Simulation summary

Formula	Space group	Method	Volume [Å³/atom]
O14PdPt3Sc4	Pmna	r²SCAN	10.8